Calculated properties

According to r2SCAN, a nanosheet of In₂SeS has an ionization potential of 6.38 eV.
At the HSE06 level, Rb₄BeP₂ (112̄0) in No. 166 (5.7 Å film) shows an ionization potential of 1.96 eV.
At the PBEsol+U level, the (110) surface of CuAsO4 in I41md (9.0 Å film) shows an ionization potential of 7.86 eV.
At the PBEsol level, zirconia (110) in No. 29 (10.9 Å film) shows an ionization potential of 5.68 eV.
At the WC level, KBaSb (112̄0) in No. 194 (8.9 Å film) shows an ionization potential of 2.67 eV.
According to HISS, In₃Ga₂P₂As₃ (010) in No. 8 (6.2 Å film) has an ionization potential of 5.70 eV.
According to r2SCAN, a neutral Zr-site vacancy (next to 4 S and 2 Se) in a sheet of Zr₃S₂Se₄ (27-atom cell) (remark: doubtful) has an ionization potential of 6.45 eV.
At the TM level, CaZnAs (010) in No. 12 (4.2 Å film) shows an ionization potential of 3.12 eV.
According to PBEsol+D3(BJ), Na₂AgCl₃ (100) in No. 71 (7.9 Å film) has an ionization potential of 5.35 eV.
At the r2SCAN+rVV10 level, a sheet of Sn4GeS5Se5 in Cm (1 layer) (remark: doubtful) shows an ionization potential of 6.58 eV.
At the HSE12 level, a neutral O-site vacancy (2-fold site) in a sheet of hafnium molybdate (33-atom cell) (remark: doubtful) shows an ionization potential of 7.54 eV.
At the r2SCAN level, AcTlSe₂ (112̄0) in No. 166 (9.0 Å film) shows an ionization potential of 4.43 eV.
At the HISS level, a nanosheet of ZrSn₃S₇Se in No. 6 (2 layers) shows an ionization potential of 7.18 eV.
According to PBEsol, Ag₂SiAs₂ (110) in No. 122 (14.4 Å film) has an ionization potential of 4.87 eV.
At the HSE06 level, Au substituting for Cu in a sheet of Cu2SnCl6 (1 in 8) shows an ionization potential of 7.00 eV.
According to r2SCAN, S on the Se site (3-fold site) in a sheet of SbSe₂ (1 in 48) has an ionization potential of 5.24 eV.
At the LDA level, a (110)-oriented slab of AgBSe₂ (about 8 Å thick (on the ordered crystal's own axes), with Te for the outermost Se) shows an ionization potential of 5.22 eV.
According to HSE06, gadolinium fluoride (010) in No. 62 (7.0 Å film) has an ionization potential of 10.48 eV.
According to PBEsol, RbScO₂ (110) in No. 122 (8.4 Å film) has an ionization potential of 4.29 eV.
At the HSE06 level, the (010) surface of Ga2Al3N5 in C2/m (8.2 Å film) shows an ionization potential of 5.40 eV.
At the r2SCAN level, SnSi₃C₂Ge₂ (110) in No. 42 (9.8 Å film) shows an ionization potential of 4.80 eV.
According to SCAN+rVV10, a sheet of CuC4N2H4Cl2 has an ionization potential of 6.05 eV.
According to HISS, Sr₂OPo (100) in No. 129 (9.6 Å film) has an ionization potential of 4.13 eV.
At the HISS level, a sheet of Pt4S2Se3Te3 in Cm (1 layer) (remark: doubtful: this k-mesh is coarse for a metal) shows an ionization potential of 4.77 eV.
At the HSE06 level, strontium tellurate (010) in No. 13 (18.1 Å film) shows an ionization potential of 6.57 eV.
At the PBEsol level, lutetium oxide (0001) in No. 167 (9.8 Å film) shows an ionization potential of 3.34 eV.
According to r2SCAN, RbNa₅As₂ (010) in No. 71 (13.4 Å film) has an ionization potential of 2.63 eV.
At the PBEsol+D3(BJ) level, CdHgZn₂Te₄ (010) in No. 8 (8.8 Å film) shows an ionization potential of 5.31 eV.
At the rev-vdW-DF2 level, Ba₂TaN₃ (001) in No. 15 (19.7 Å film) shows an ionization potential of 3.70 eV.
According to HSE12, the (001) surface of GdMnO3 in Pnma (10.6 Å film) (remark: not the ground state) has an ionization potential of 4.89 eV.
According to PBEsol, Al₂TeSe₄ (100) in No. 87 (11.2 Å film) has an ionization potential of 5.66 eV.
According to N12-SX, a nanosheet of AgGaP₂S₆ in No. 5 (2 layers) has an ionization potential of 6.35 eV.